PBEsol gives the (11-20) facet of Ga5N2PAs2 in R3m, no. 160 (film 7.3 angstroms in thickness) a calculated band gap of 0.92 eV.

PBEsol predicts that LaRh2NiGa4 in R-3m, no. 166 has a density of states within about 0.4 eV of the Fermi level of 0.477 states/eV per atom.

r2SCAN gives the (001) facet of TiNi4P2 in P4_2/mnm, no. 136 (film 8.8 angstroms in thickness) a density of states within about 0.2 eV of the Fermi level of 0.818 states/eV per atom.

r2SCAN gives a neutral interstitial N atom (N_i) in ZrPd2Si2 in I4/mmm, no. 139 (25-atom simulation cell) a largest shift of a host atom of 0.199 Å.